With HSE06, we obtain for monoclinic RhAc$_{2}$LiO$_{6}$ (C2/m, No. 12) a calculated energy gap of 1.17 eV.
With HSE06, we obtain for GdMn2O5 (Pbam) a calculated energy gap of 3.08 eV.
Calculations on MnRhTiSe4 (Cm) with HSE06 yield a calculated energy gap of 0.00 eV.
With r2SCAN+rVV10, we obtain for triclinic C$_{14}$H$_{8}$Mn$_{2}$N$_{12}$W (P-1, No. 2) a calculated energy gap of 2.11 eV.
Calculations on monoclinic Sn$_{2}$Pt$_{3}$Ge$_{2}$ (C2/m, No. 12) with HSE06 yield a calculated energy gap of 0.00 eV.
With HSE06, we obtain for monoclinic SnNpK$_{2}$Se$_{4}$ (P2/m, No. 10) a calculated energy gap of 0.99 eV.
With r2SCAN, we obtain for tetragonal NiCa$_{2}$AsN (P4/mmm, No. 123) a calculated energy gap of 0.00 eV.
Calculations on K3Ce2YO6 (C2/m) with HSE06 yield a calculated energy gap of 2.83 eV.
With HSE06, we obtain for rhombohedral CdPbTl$_{4}$O$_{8}$ (R3m, No. 160) a calculated energy gap of 0.25 eV.
Calculations on C12H18Co3N4O18 (P-1) with r2SCAN+U+rVV10 yield a calculated energy gap of 2.25 eV.
Calculations on NH4NiPO4·6H2O (Pmn21) with r2SCAN+U+rVV10 yield a calculated energy gap of 4.84 eV.
Calculations on monoclinic Mn$_{3}$NaBr$_{8}$ (C2/m, No. 12) with HSE06 yield a calculated energy gap of 0.00 eV.
With HSE06, we obtain for BaSrCdSbP (Cmc21) a calculated energy gap of 1.02 eV.
Calculations on trigonal SrTlIO$_{6}$ (P-31c, No. 163) with HSE06 yield a calculated energy gap of 3.27 eV.
Calculations on tetragonal CuEu$_{2}$N$_{2}$ (I4/mmm, No. 139) with HSE06 yield a calculated energy gap of 0.00 eV.
Calculations on hexagonal SnAlMn$_{4}$C$_{2}$ (P-6m2, No. 187) with r2SCAN yield a calculated energy gap of 0.00 eV.
With r2SCAN, we obtain for MnFeIrGe (Pmn21) a calculated energy gap of 0.00 eV.
With HSE06, we obtain for Cs2RbO (C2/m) a calculated energy gap of 0.00 eV.
Calculations on triclinic C$_{18}$H$_{18}$Br$_{2}$N$_{2}$O$_{2}$ (P-1, No. 2) with HSE06 yield a calculated energy gap of 4.42 eV.
With HSE06, we obtain for rhombohedral RhSc$_{3}$Li$_{3}$O$_{8}$ (R-3m, No. 166) a calculated energy gap of 1.75 eV.
With r2SCAN, we obtain for RbZn4AsP2 (P4/mmm) a calculated energy gap of 0.57 eV.
Calculations on rhombohedral IrLi$_{2}$Cl$_{6}$ (R-3, No. 148) with HSE06 yield a calculated energy gap of 0.93 eV.
With HSE06, we obtain for orthorhombic InMnLa$_{2}$S$_{5}$ (Cmc2$_{1}$, No. 36) a calculated energy gap of 0.00 eV.
Calculations on monoclinic CdK$_{2}$Br$_{4}$ (P2$_{1}$, No. 4) with r2SCAN+rVV10 yield a calculated energy gap of 3.80 eV.